First-principles data

[HSE06 on r2SCAN geometries] a-InGaZnO4 at a low density of 4.75 g/cm³, O atom (bonded to 3 In; 2.66 Å from the defect) at an O vacancy holding one H (charge -1; as H on metal; the missing O was bonded to 3 In; nearest metals In at 1.6 Å, In at 1.9 Å, In at 2.1 Å, Zn at 3.0 Å and Zn at 3.3 Å) (remark: such values missed their lab check; a learned potential made the glass; it may ionize in a larger cell; metals trap two of the electrons, and in HSE06 such forms are almost never as stable as charge +1): ¹⁷O quadrupole coupling constant (C_Q) = -3.15 MHz
[transition-state theory on rev-vdW-DF2//r2SCAN+rVV10] Si(100)-(2×1), with one OH and one H on each dimer, and every OH on the same side of the row, reaction O-H* + O-MoO2Cl* → (O)2MoO2* + HCl (later ligand exchange; following O-H* + MoO2Cl2 → O-MoO2Cl* + HCl; the grafted Mo is bonded to one O of the surface), 1.18 nm² cell (remark: r2SCAN+rVV10 missed its lab check on barriers): base-10 logarithm of the barrier-crossing rate constant in s⁻¹ at 100 °C = 2.2, base-10 logarithm of the barrier-crossing rate constant in s⁻¹ at 200 °C = 4.2, base-10 logarithm of the barrier-crossing rate constant in s⁻¹ at 300 °C = 5.5, base-10 logarithm of the barrier-crossing rate constant in s⁻¹ at 400 °C = 6.5
[r2SCAN+rVV10 on rescaled r2SCAN geometries] Ru in P63/mmc, interstitial H, under 1 bar of H2, if no compound forms: base-10 logarithm of the solid solubility of hydrogen at 100 °C in atoms per matrix atom = -7.0, base-10 logarithm of the solid solubility of hydrogen at 400 °C in atoms per matrix atom = -5.4, base-10 logarithm of the solid solubility of hydrogen at 800 °C in atoms per matrix atom = -4.7
[r2SCAN+rVV10] AlCl3 adsorbate on a fluorinated m-HfO2(-111) slab, 18.3 F atoms/nm², intact molecule, surface coverage 0.76 nm^-2 (remark: the surface is metastable, as it has a lower form; a bond of the surface opens): closest bonding distance of adsorbate Cl to surface Hf = 2.58 Å, closest bonding distance of adsorbate Al to surface F = 1.76 Å, largest Al-Cl bond length change upon adsorption = 0.192 Å
[rev-vdW-DF2] Mo(CO) on N/Mo(321) at an N precoverage of 10.8 atoms/nm², surface cell area 1.11 nm² (remark: the surface itself rearranges; the layer has a lower arrangement that the search missed; the search may have missed a lower arrangement of the layer): total net Bader charge summed over the adsorbate atoms = 0.62 e, ΔΦ_ads = -0.11 eV, highest harmonic vibrational frequency of the adsorbate = 1917 cm-1
[PBEsol] interstitially N-doped (011) twin boundary of C54-TiSi2, coverage of 0.88 solute atoms per nm², with c the longest axis and a the shortest (remark: not checked against measurements): E_seg (best site, relative to the matching site in bulk TiSi2, negative if bound) = -0.29 eV
[DD-RSH-CAM] cubic SrTiO3 in Pm-3m, Zn on Ti's site: upper limit of the stable charge-state range = 2 e, minimum stable charge state = -2 e
[RPBE//rev-vdW-DF2] loss of one H atom from adsorbed BHCl2 to the Rh(111) surface, leaving BCl2* and H* (remark: not checked against measurements): reaction energy with each species adsorbed separately = -0.24 eV
[r2SCAN + Boltzmann transport with a constant mean free path] rock salt mercuric telluride, geometry optimized at the r²SCAN level (remark: this method missed its lab check; without dispersion, so weakly bound layers or chains may lie too far apart; the lattice has imaginary phonons at 295 K in one or more functionals; the mean Hall coefficient's sign depends on the scattering that is assumed): ordinary low-field Hall coefficient R_H at 295 K (negative for electrons) = 1.90 ×10⁻¹⁰ m³/C
[r2SCAN+rVV10] glassy HfAl2O5, reaction Al-O + H2O → Al-OH + H-O of one molecule with one Al-O bond, one typical bond, r(Al–O) = 1.75 Å, CN(attacked Al) = 4 O, CN(leaving O) = 1 Al + 2 Hf, θ at O = 96°, 126° relative to the bond (remark: barely checked against measurements; a learned potential made the glass; other bonds change too; probably about 0.2 eV too low, to judge by coupled cluster on molecules; the search is unsure in glasses with a metal; the attacked bond doesn't fully break): activation energy E_a from the lowest-energy pre-reaction state at the bond = 0.84 eV
[PBEsol ΔSCF on r2SCAN+rVV10 geometries] bare NiSi(010), in the setting Pnma, whose b is the shortest axis, C atom (in C5H5; bonded to H and 2 C, and to Si of the surface) of reacted MgCp2 (split into C5H5Mg (on Ni) and C5H5 (on Ni and Si)), coverage 0.89 per nm² (remark: not checked against measurements; the thin slab distorts; the surface is metastable, as it has a lower form; other products may be lower): core-level C 1s binding-energy shift (relative to C bonded to H, 2 C and Mg in gaseous MgCp2, after adding the adsorbate-free surface's work function) = -0.92 eV
[optB88-vdW//rev-vdW-DF2] Cp adlayer on silicon-terminated NbSi2(10-12), surface cell area 1.53 nm² (remark: not checked against measurements): adlayer formation energy per adsorbate at 0.7/nm², with gaseous CH4 and H2 as reference states = 5.09 eV, adlayer formation energy per adsorbate at 1.3/nm², with gaseous CH4 and H2 as reference states = 5.15 eV, adlayer formation energy per adsorbate at 2.0/nm², with gaseous CH4 and H2 as reference states = 5.23 eV, adlayer formation energy per adsorbate at 2.6/nm², with gaseous CH4 and H2 as reference states = 5.29 eV, adlayer formation energy per adsorbate at 3.3/nm², with gaseous CH4 and H2 as reference states = 5.35 eV, adlayer formation energy per adsorbate at 3.9/nm², with gaseous CH4 and H2 as reference states = 5.45 eV
[transition-state theory on HSE06-D3(BJ)//r2SCAN+rVV10] amorphous SiO2 with 4.1 OH per nm², bis(ethylcyclopentadienyl)ruthenium adsorbed on a full inhibitor layer of CF3COOH (bound by CF3COOH + OH* → C2O2F3* + H2O; 3.4 per nm²), 1.45 nm² cell (remark: not checked against measurements; crowded by its periodic images; one patch of a glass that a learned potential made; the slab has a lower form; with estimated vibrations): molecular desorption activation energy from the local Arrhenius slope at 250 °C = 0.57 eV, log10 of the molecular desorption rate constant in s⁻¹ at 150 °C = 11.5, log10 of the molecular desorption rate constant in s⁻¹ at 250 °C = 12.8
[RPBE//r2SCAN+rVV10] 6-fold site of α-AlF3(01-12), ligand transfer F* + Hacac → acac* + HF, which hands acac to a top Al atom (originally bonded to 6 F), 1.92 nm² surface cell (remark: not checked against measurements; the product has a lower form): overall reaction energy, separated reactants to separated products = 0.29 eV, product desorption energy = 0.91 eV
[r2SCAN+rVV10+SOC] an adatom of Au on free-standing monolayer 1T-HfSe2 (remark: such values missed their lab check): (+1/0) donor level above the valence band = 0.57 eV, (+1/0) donor level below the conduction band = 0.22 eV, charge-state transition energy E(+1/0) on the absolute vacuum scale = -5.15 eV, (0/-1) acceptor level above the valence band = 0.75 eV, (0/-1) acceptor level below the conduction band = 0.03 eV, charge-state transition energy E(0/-1) on the absolute vacuum scale = -4.96 eV
[HSE06] α-aluminum oxide in R-3c, Be incorporated on the Al sublattice (remark: this charge state isn't settled): shortest Be–O bond length, q = -1 = 1.65 Å, Be off-site displacement, q = -1 = 0.47 Å
[HSE06] hafnon (hafnium orthosilicate), interstitial F: shortest F–Si bond length, q = +2 = 1.63 Å, shortest F–Si bond length, q = +1 = 1.62 Å, shortest F–Si bond length, q = -1 = 1.84 Å
[r2SCAN+rVV10] organosilicate glass (SiCOH) with two methyl groups to three Si (modelled as Si27C18O45H54), reaction Si-CH3 + H2S → Si-SH + CH4 of one molecule with one Si-CH3 bond, at one 1.85 Å bond picked as typical, with the attacked Si bonded to 3 O and 1 C, and the leaving C to 3 H and 1 Si at angles of 108°, 112° and 113° to the bond (remark: barely checked against measurements; the glass is a bond-switching model; probably about 0.2 eV too low, to judge by coupled cluster on molecules): ΔE‡ (relative to the separated gas molecule and glass) = 2.30 eV, activation energy E_a from the lowest-energy pre-reaction state at the bond = 2.61 eV
[r2SCAN+rVV10] wurtzite Al0.75Sc0.25N with Zn on 4.17% of the cation sites and Hf on 4.17% of the cation sites, stress-free, one quasi-random Al32Sc12Hf2Zn2N48 cell (remark: this method missed its lab check): ε_xx^∞ (x ⊥ c) = 4.99, high-frequency dielectric constant parallel to the c axis = 5.23
[r2SCAN-D4//ωB97X-D3(BJ)] gaseous CuO, name: copper monoxide: adiabatic IP = 9.33 eV
[PBEsol + Boltzmann transport with a constant mean free path] Rh2SiY in P6_3/mmc, geometry optimized at the r²SCAN level (remark: the same calculation in r2SCAN missed its lab check; a component's sign depends on the scattering that is assumed; so anisotropic that a polycrystal's value can lie far from the mean): weak-field ordinary Hall coefficient at 295 K with the magnetic field along the a axis = -0.083 ×10⁻¹⁰ m³/C, weak-field ordinary Hall constant at 295 K for a c-axis field (positive if hole-like) = -6.27 ×10⁻¹⁰ m³/C, directionally averaged low-field Hall coefficient R_0 at T = 295 K = -2.15 ×10⁻¹⁰ m³/C
[r2SCAN+rVV10] pristine RuAl (110) facet, C atom (bonded to H, 2 C and Ru; C-C 1.42 to 1.43 Å, C-Ru 2.22 Å; one of 3 alike) of intact adsorbed Ru(EtCp)2, adsorbed at a surface density of 1.00 × 10¹⁴ per cm² (remark: partly dissociated, with a bond stretched by over 18%; at best metastable, as a reacted form is lower): interatomic distance between bonded C and H atoms = 1.08 Å, height relative to the topmost heavy atom of the surface before adsorption = 4.2 Å
[r2SCAN+rVV10] otherwise unpassivated GaN(10-10) surface, reaction Ga(CH3)2* → GaCH3* + CH3* (decomposition of an adsorbed fragment; the group's CH3 moves to a surface Ga atom that is three or more bonds from its site, and its Ga atom bonds to a surface N atom that is two bonds from its site) at two bonded surface atoms (Ga-H and N-Ga(CH3)2), 1.32 nm² surface cell (remark: not checked against measurements): reaction energy (negative = exothermic) = -0.20 eV, ΔE_r to the product at the lowest-energy site found = -0.31 eV
[PBEsol on r2SCAN geometries] monoclinic HfO2(010) between TiN(001) electrodes with 7.5 more O per nm², La on Hf's site (3.0 Å into the monoclinic HfO2(010) from the electrode's outer plane; nearest its centre are La at 0.0 Å, O at 2.3 Å and O at 2.3 Å) in a stack (remark: atoms' shifts narrowly missed their lab check; one small model of the interface; includes a wider rearrangement of the stack): initial-state O 1s core-electron binding energy shift (ΔCEBE) induced by the defect on one atom lying 2.3 Å from its centre, the lower in value of 2 classes at that radius = -0.74 eV, initial-state O 1s BE shift due to the defect for the atom with the higher of 2 distinct values 2.3 Å from its center = -0.08 eV, initial-state O 1s core-electron binding energy shift (ΔCEBE) induced by the defect on one atom lying 2.4 Å from its centre, the lower in value of 2 classes at that radius = -0.33 eV, initial-state O 1s BE shift due to the defect for the atom with the higher of 2 distinct values 2.4 Å from its center = 0.36 eV, change in initial-state O 1s binding energy caused by the defect at one atom 2.5 Å from its centre = 0.14 eV, initial-state O 1s core-electron binding energy shift (ΔCEBE) induced by the defect on one atom lying 2.6 Å from its centre, the lower in value of 2 classes at that radius = -0.24 eV
[r2SCAN+rVV10] vacancy-compensated Gd-doped Pca2₁ ZrO2, Gd on 12.5% of cation sites and vacancies on 3.12% of O sites, biaxially strained (0%) (001) film, one Zr28Gd4O62 special quasi-random supercell, monodomain state, direction 1 the long axis and direction 3 the polar axis, with P measured from fluorite (remark: a more distorted form of the stress-free polar phase is lower): clamped-ion piezoelectric constant e33 = 0.54 C/m2, internal-strain contribution to the piezoelectric constant e33 = -1.63 C/m2, elastic stiffness coefficient C33, clamped-ion contribution = 412 GPa
[RPBE//rev-vdW-DF2] reaction cyclo[CH2CHCHCHCHCH]* → C6H6* + H* on Si-terminated tetragonal MoSi2(112) (remark: not checked against measurements): reaction energy with each species adsorbed separately = -0.27 eV
[CCSD(T)//ωB97X-D3(BJ)] gas-phase ion-pair formation e⁻ + SeHPh → SePh⁺ + H⁻ + e⁻ (remark: not checked against measurements): thermodynamic threshold energy at 0 K = 10.66 eV
[ωB97X-D3(BJ)] gas-phase protolysis Ru(EtCp)(dmpd) + HI → Ru(EtCp)I + Hdmpd, Hdmpd: 2,4-dimethyl-1,3-pentadiene, dmpd: 2,4-dimethylpentadienyl: S(TS) − ΣS(isolated starting reactants) at 298 K and 1 bar for step 1 of 2 on the singlet path = -157.3 J/(mol K), change in zero-point energy from the free reactants to the transition state of step 1 of 2 on the singlet surface = 2.5 kJ mol⁻¹
[ωB97M-V//ωB97X-D3(BJ)] gaseous CuF(OH), name: fluoro(hydroxo)copper: copper 3d content of the orbital containing the added electron in the relaxed negative ion = 65 %, oxygen 2p content of the orbital containing the added electron in the relaxed negative ion = 19 %, copper 4s content of the orbital containing the added electron in the relaxed negative ion = 8 %, fluorine 2p content of the orbital containing the added electron in the relaxed negative ion = 6 %, rms radius of the anion orbital holding the extra electron after geometry relaxation = 1.2 Å
[transition-state theory on PBE0-D3(BJ) on r2SCAN+rVV10 geometries] glassy phosphosilicate network of composition Si32P4O74 with 0.125 P atoms per Si, one HF molecule (remark: not checked against measurements; the glass is a bond-switching model; uncertain by an order of magnitude or more; a real film may be far more permeable; in some cells a lower path may be missing): base-10 logarithm of the dilute-gas permeability P in mol/(m s Pa) at 200 °C, median across 5 cells = -16.3, base-10 logarithm of the dilute-gas permeability P in mol/(m s Pa) at 400 °C, median across 5 cells = -15.7, base-10 logarithm of the dilute-gas permeability P in mol/(m s Pa) at 900 °C, median across 5 cells = -15.0
[HSE06-D3(BJ)//r2SCAN+rVV10] β-Si3N4(0001) with 6.0 × 10¹⁴ NH2/cm² and 6.0 × 10¹⁴ NH/cm², etch step (*N)2(*NH)Hf(NH2) + HF(g) + H2O(g) → (*N)2(*NH)HfF + H2O(g) + NH3(g) (HF replacing NH2, with H2O as the proton's relay; Hf in place of the reacting Si atom; the site also has a dative bond to *NH), 1.50 nm² surface cell (remark: r2SCAN+rVV10 missed its lab check on barriers; a barrierless path may exist; a higher saddle may lie on the way; the saddle covers only a later part of the step; the saddle covers only part of the step; the saddle may be that of another motion): reverse barrier from the adsorbed products = 0.21 eV
[ωB97M-V without VV10//ωB97X-D3(BJ)] gaseous InMe3(thf), name: trimethyl(tetrahydrofuran)indium: permanent dipole moment = 3.79 D